Computed values

aluminum [Fm-3m, no. 225], silicon atoms randomly occupying aluminum lattice sites, c = 2.9/100 per lattice site
functional: LDA on PBEsol geometries
N(EF): 0.39 states/(eV atom)

the gas-phase reaction Cr(thd)3 → Cr(thd)2 + thd, thd: 2,2,6,6-tetramethyl-3,5-heptanedionato
functional: PBE0-D3(BJ)
length of the Cr-O bond to the dissociating ligand before dissociation: 1.962 Å
total Wiberg-Mayer bond order to the leaving ligand: 0.80
atoms-in-molecules (AIM) charge on the leaving ligand in the reactant: -0.65 e
vertical bond dissociation energy, electronic energy only: 504 kJ/mol

Ru(0001) + 1.3 N/nm² (adsorbed on the bare surface), reaction N(g) → N(surface), periodic surface cell, 0.76 nm² in area
functional: r²SCAN+rVV10
remark: this method missed its lab check
mean ΔE_rxn from zero up to this coverage: -6.22 eV

(110) surface of molybdenum with a 2×1 superstructure of oxygen in threefold hollows at half-monolayer coverage, I atom (bonded to Hf, and to 2 Mo of the surface) of intact adsorbed HfI4, coverage 0.89 × 10¹⁴ cm⁻²
functional: r²SCAN ΔSCF on r²SCAN+rVV10 geometries
remark: not checked against measurements
I 3d5/2 XPS chemical shift referenced to I bonded to Hf in the free HfI4 molecule after addition of the adsorbate-free surface's work function: -1.68 eV
initial-state contribution to the I 3d5/2 core-level shift relative to I bonded to Hf in gas-phase HfI4, with the work function of the adsorbate-free surface added: 0.63 eV
core-hole screening part of the I 3d5/2 CLS relative to I bonded to Hf in an isolated HfI4 molecule, with the pre-adsorption surface work function added to the binding energy: -2.31 eV